First-principles data

We ran r²SCAN+rVV10 on a C atom (in C5H12CuNO; bonded to 3 H and N; 2.8 Å above the adsorbate-free surface's top heavy atom) of the adsorbed product of the step O-H* + Cu(dmap)2 → O-Cu(dmap)* + Hdmap (dmap = 1-dimethylamino-2-propoxo) on α-cristobalite SiO2(101) with 4.9 single silanols per nm² (coverage 0.61 per nm²) (remark: the product may have lower forms) and found that its length of the shortest carbon–hydrogen bond is 1.09 angstrom, its d_max(C–H) is 1.10 angstrom and its C–N bond length is 1.47 angstrom.
When a C atom (bonded to 3 H and Pt; C-Pt 2.12 Å) of intact adsorbed Pt(MeCp)Me3 on bare cubic TaN(100), distorted (coverage 0.65 per nm²) is calculated with r²SCAN+rVV10 (remark: the thin slab distorts; the surface is metastable, as it has a lower form; partly dissociated, with a bond stretched by over 18%), the length of the shortest carbon–hydrogen bond is 1.09 angstrom, the d_max(C–H) is 1.11 angstrom and the height relative to the topmost heavy atom of the surface before adsorption is 2.4 angstrom.